Calculated properties

Within r2SCAN+rVV10, C₁₁H₉F₃RuS in P1̄ is found to have a mean Bader basin volume (Ru) of 17.7 Å³, a mean Bader basin volume (C) of 9.9 Å³, a mean Bader basin volume (H) of 6.4 Å³, a mean Bader basin volume (S) of 27.7 Å³ and a mean Bader basin volume (F) of 16.0 Å³. TeAt₂ in P1 was studied in r2SCAN+rVV10, where its mean Bader basin volume (Te) equals 39.2 Å³ and its mean Bader basin volume (At) equals 52.8 Å³. CuCoTiS₄ in Imma was studied in r2SCAN meta-GGA, where its mean Bader basin volume (Cu) equals 13.2 Å³, its mean Bader basin volume (Co) equals 9.5 Å³, its mean Bader basin volume (Ti) equals 8.7 Å³ and its mean Bader basin volume (S) equals 21.1 Å³. NH₄(C₂HO₄)(C₂H₂O₄)·2H₂O in P1̄ was studied in r2SCAN+rVV10, where its mean Bader basin volume (C) equals 4.6 Å³, its mean Bader basin volume (H) equals 1.8 Å³, its mean Bader basin volume (O) equals 16.3 Å³ and its mean Bader basin volume (N) equals 15.1 Å³. Within r2SCAN meta-GGA, YTi5 in P-62m is found to have a mean Bader basin volume (Y) of 17.5 Å³ and a mean Bader basin volume (Ti) of 20.1 Å³. Within r2SCAN+U, Cs₃SrNp₂O₉ in P3m1 is found to have a mean Bader basin volume (Cs) of 29.7 Å³, a mean Bader basin volume (Sr) of 17.2 Å³, a mean Bader basin volume (Np) of 13.9 Å³ and a mean Bader basin volume (O) of 14.7 Å³. Zr₅CAs₃ in P6₃/mcm was studied in r2SCAN meta-GGA, where its mean Bader basin volume (Zr) equals 14.4 Å³, its mean Bader basin volume (C) equals 13.4 Å³ and its mean Bader basin volume (As) equals 23.7 Å³. Cs2VI2Br4 in I4/mmm was studied in r2SCAN+U+rVV10, where its mean Bader basin volume (Cs) equals 37.1 Å³, its mean Bader basin volume (V) equals 9.9 Å³, its mean Bader basin volume (I) equals 45.4 Å³ and its mean Bader basin volume (Br) equals 36.7 Å³. Y₆SbSe₅ in C2/m was studied in r2SCAN+rVV10, where its mean Bader basin volume (Y) equals 16.2 Å³, its mean Bader basin volume (Sb) equals 39.1 Å³ and its mean Bader basin volume (Se) equals 31.8 Å³. Ti₂Cr₄Si₅ in Ibam was studied in r2SCAN meta-GGA, where its mean Bader basin volume (Ti) equals 9.8 Å³, its mean Bader basin volume (Cr) equals 10.8 Å³ and its mean Bader basin volume (Si) equals 15.4 Å³. Li4GaRh3O8 in R-3m was studied in r2SCAN meta-GGA, where its mean Bader basin volume (Li) equals 3.0 Å³, its mean Bader basin volume (Ga) equals 7.0 Å³, its mean Bader basin volume (Rh) equals 11.7 Å³ and its mean Bader basin volume (O) equals 11.8 Å³. NaTlPuF₆ in P3̄1c was studied in r2SCAN+U, where its mean Bader basin volume (Na) equals 8.3 Å³, its mean Bader basin volume (Tl) equals 32.8 Å³, its mean Bader basin volume (Pu) equals 16.7 Å³ and its mean Bader basin volume (F) equals 18.6 Å³.